ordered Sn₀.₅Si₀.₅O₂ (#14); DFT (r2SCAN); hole effective mass (harmonic mean over directions): 1.443 m_e
SiSn (Pmma), +1.5% biaxial strain in the (001) plane; DFT-PBE; d_max from Sn to its first coordination shell: 2.806 Å; ε_zz (z normal to the (001) plane): -1.249 %